First-principles data

With ωB97M-V/C-PCM//B3LYP-D4, we obtain for hydrolytic Si–N scission by liquid H2O in a Si(NH2)2F-NHSiH3 cluster representing silicon nitride (in neat water with 3 additional explicit waters, associative route) (remark: this method missed its lab check; ωB97M-V's Si-N barriers are far below those from measured etch rates) a Gibbs free energy of activation ΔG‡ at 25 °C for the greatest climb from the reactants or any previously reached minimum of 69.1 kJ/mol and a log10(k_Eyring/s⁻¹) per bond at 25 °C in pure water of 0.7.
Calculations on Si-N bond breaking by OH⁻ (aqueous, SiO_xN_y cluster model Si(NHSiH3)(OSiH3)(OH)-NHSiH3) (3 additional explicit H₂O, etchant at 1 mol L⁻¹, associative reaction path) with r2SCAN-D4/SMD//B3LYP-D4 (remark: this method missed its lab check; ωB97M-V's Si-N barriers are far below those from measured etch rates) yield a Gibbs free energy of activation ΔG‡ at 25 °C for the greatest climb from the reactants or any previously reached minimum of 39.6 kJ/mol and a log10 of the Eyring rate constant per bond (s⁻¹) at 25 °C and 1 M etchant of 5.9.
With LC-ωPBE-D3(BJ)/SMD//B3LYP-D4, we obtain for cleavage of the Si–O bond in Si(CH3)3-OH, a molecular model of low-k organosilicate glass, by aqueous H3PO4 (extra explicit H2O: 3, etchant: 1 mol/L, pathway: direct, no adduct) (remark: this method missed its lab check; a structure keeps a stray imaginary mode) a Gibbs free energy of activation ΔG‡ at 25 °C for the greatest climb from the reactants or any previously reached minimum of 87.9 kJ/mol and a log10 of the Eyring rate constant per bond (s⁻¹) at 25 °C and 1 M etchant of -2.6.
With PBE0-D3(BJ)/SMD//B3LYP-D4, we obtain for aqueous-phase silicon–oxygen bond cleavage by F⁻ in hydrogen silsesquioxane modeled as the SiH(OSiH3)2–OSiH3 cluster (3 additional explicit H₂O, etchant at 1 mol L⁻¹, associative reaction path) (remark: this method missed its lab check) a Gibbs free energy of activation ΔG‡ at 25 °C for the greatest climb from the reactants or any previously reached minimum of 71.3 kJ/mol and a log10 of the Eyring rate constant per bond (s⁻¹) at 25 °C and 1 M etchant of 0.3.
With ωB97M-V/C-PCM//B3LYP-D4, we obtain for water-induced Ge–Si bond scission in aqueous Ge(SiH3)2F-SiH3 (a molecular model of SiGe) (in neat water with 3 additional explicit waters, associative route) (remark: this method missed its lab check; ωB97M-V's barriers for Ge and SiGe are far above those from measured etch rates) a Gibbs free energy of activation ΔG‡ at 25 °C for the greatest climb from the reactants or any previously reached minimum of 175.2 kJ/mol and a log10(k_Eyring/s⁻¹) per bond at 25 °C in pure water of -17.9.
Calculations on the oxidative reaction of H2O2 with the Si–H bond of the silicon model cluster SiH2(SiH3)–H in aqueous medium (single-step oxidation in 1 M etchant, 3 extra water molecules treated explicitly) with ωB97M-V/C-PCM//B3LYP-D4 (remark: this method missed its lab check) yield a Gibbs free energy of activation ΔG‡ at 25 °C for the greatest climb from the reactants or any previously reached minimum of 148.0 kJ/mol and a log10 of the Eyring rate constant per bond (s⁻¹) at 25 °C and 1 M etchant of -13.1.
With LC-ωPBE-D3(BJ)/SMD//B3LYP-D4, we obtain for the breaking of the Si-O bond of Si(OH)2-O by HF under aqueous conditions in strained SiO2 modeled as the cyclic cluster Si(OH)2O(SiH2O)2 (3 additional explicit H₂O, etchant at 1 mol L⁻¹, associative reaction path) (remark: this method missed its lab check) a Gibbs free energy of activation ΔG‡ at 25 °C for the greatest climb from the reactants or any previously reached minimum of 52.7 kJ/mol and a log10 of the Eyring rate constant per bond (s⁻¹) at 25 °C and 1 M etchant of 3.6.
With r2SCAN-D4/SMD//B3LYP-D4, we obtain for SiO2 etching in water (cluster SiF3-OSiH3, Si-O bond broken by 2 HF) (extra explicit H2O: 3, etchant: 1 mol/L, preassociated, mechanism: associative) (remark: this method missed its lab check) a Gibbs free energy of activation ΔG‡ at 25 °C for the greatest climb from the reactants or any previously reached minimum of 22.1 kJ/mol and a base-10 logarithm of the per-bond Eyring rate in s⁻¹ at 25 °C and a pre-associated etchant concentration of 1 mol L⁻¹ of 8.9.
Calculations on the aqueous cleavage of the Si-C bond of SiF3-CH2SiH3 (a cluster model of SiC or SiCO) by HF2⁻ (3 further explicit waters, etchant at 1 mol/L, associative path) with PBE0-D3(BJ)/SMD//B3LYP-D4 (remark: this method missed its lab check) yield a Gibbs free energy of activation ΔG‡ at 25 °C for the greatest climb from the reactants or any previously reached minimum of 110.3 kJ/mol and a log10 of the Eyring rate constant per bond (s⁻¹) at 25 °C and 1 M etchant of -6.5.
With ωB97M-V/C-PCM//B3LYP-D4, we obtain for water-induced Si–O bond scission in aqueous SiF3-OSiH3 (a molecular model of SiO2) (in neat water with 3 additional explicit waters, associative route) (remark: this method missed its lab check) a Gibbs free energy of activation ΔG‡ at 25 °C for the greatest climb from the reactants or any previously reached minimum of 34.5 kJ/mol and a log10(k_Eyring/s⁻¹) per bond at 25 °C in pure water of 6.7.
Calculations on silicon–chlorine bond scission in SiCl(OH)2-Cl on reaction with HF2⁻ under aqueous conditions (3 additional explicit H₂O, etchant at 1 mol L⁻¹, associative reaction path) with PBE0-D3(BJ)/SMD//B3LYP-D4 (remark: this method missed its lab check) yield a Gibbs free energy of activation ΔG‡ at 25 °C for the greatest climb from the reactants or any previously reached minimum of 39.0 kJ/mol and a log10 of the Eyring rate constant per bond (s⁻¹) at 25 °C and 1 M etchant of 6.0.
With ωB97M-V/C-PCM//B3LYP-D4, we obtain for F⁻-induced Si–C bond scission in SiF3–CH3 (low-k SiCOH cluster model) in aqueous solution (2 additional explicit H₂O, etchant at 1 mol L⁻¹, alternative pathway (associative) rather than the lowest found) (remark: this method missed its lab check; rough, as a constrained structure stands in for a saddle) a Gibbs free energy of activation ΔG‡ at 25 °C for the greatest climb from the reactants or any previously reached minimum of 128.0 kJ/mol.
With ωB97M-V/C-PCM//B3LYP-D4, we obtain for Ge–Si bond cleavage by aqueous HF2⁻ in Ge(OSiH3)(SiH3)2-SiH3 (a cluster model of SiGe beneath its native oxide) (3 additional explicit water molecules, 1 M etchant, direct pathway without an adduct, not the lowest path found) (remark: this method missed its lab check; ωB97M-V's barriers for Ge and SiGe are far above those from measured etch rates) a Gibbs free energy of activation ΔG‡ at 25 °C for the greatest climb from the reactants or any previously reached minimum of 160.1 kJ/mol.
With PBE0-D3(BJ)/SMD//B3LYP-D4, we obtain for the aqueous cleavage of the Ga-P bond of Ga(OH)2(H2O)-PH2 (a cluster model of GaP) by HF (4 further explicit waters, etchant at 1 mol/L, an alternative to the lowest path found, a path on which the metal first binds the new group) (remark: this method missed its lab check; the metal has fewer neighbors than in many solids, so may react far more easily than its film; the metal may hold too few waters; ωB97M-V's barriers on metals are below measured ones) a Gibbs free energy of activation ΔG‡ at 25 °C for the greatest climb from the reactants or any previously reached minimum of 64.6 kJ/mol.
Calculations on the wet-etch step in which aqueous F⁻ breaks the Ga-N bond of the GaN cluster model Ga(OH)2(H2O)-NHGa(OH)2(H2O) (3 extra explicit H2O, [etchant] = 1 M, incoming ligand coordinates to the metal first) with LC-ωPBE-D3(BJ)/SMD//B3LYP-D4 (remark: this method missed its lab check; the metal has fewer neighbors than in many solids, so may react far more easily than its film; the metal may hold too few waters; ωB97M-V's barriers on metals are below measured ones; forms with a further bridge, which can be much lower, were left out) yield a Gibbs free energy of activation ΔG‡ at 25 °C for the greatest climb from the reactants or any previously reached minimum of 55.9 kJ/mol and a log10 of the Eyring rate constant per bond (s⁻¹) at 25 °C and 1 M etchant of 3.0.
Calculations on the oxidation of the Ge–H bond in the SiGe cluster model GeH(SiH3)(OH)–H by HO2⁻ in water (etchant conc. 1 M, 3 added explicit waters, alternate to the lowest path located, single-step oxidation mechanism) with r2SCAN-D4/SMD//B3LYP-D4 (remark: this method missed its lab check; ωB97M-V's barriers for Ge and SiGe are far above those from measured etch rates) yield a Gibbs free energy of activation ΔG‡ at 25 °C for the greatest climb from the reactants or any previously reached minimum of 68.3 kJ/mol.